First-principles data

1. HgCd₂SeS₂(3 1 0) surface in Cmc2₁, terminated by HgCd₂SeS₂ over HgCd₂SeS₂, from the bulk band edges: r2SCAN+rVV10 ionization energy 6.07 eV
2. Ti₂AsSe₂ in R-3m: r2SCAN+rVV10 computed layer band gap 0.00 eV
3. Ca₃Al₂O₆ in I4/mmm, F atom occupying an O lattice site (F_O), site 8g at 0 0.5 0.08, in the growth that favours it most: r2SCAN with HSE06 band edges formation energy with Fermi level at valence band top (charge +1) -2.28 eV, formation energy with Fermi level at valence band top (charge 0) 1.31 eV, formation energy with Fermi level at valence band top (charge -1) 5.29 eV
4. zincblende AlAs in F-43m, vacant As site (Va_As): DD-RSH-CAM transition level above valence band (+2/+1) 0.43 eV, transition level below conduction band (+2/+1) 1.81 eV, transition level above valence band (+1/0) 1.59 eV, transition level below conduction band (+1/0) 0.65 eV, transition level above valence band (0/-1) 1.67 eV, transition level below conduction band (0/-1) 0.57 eV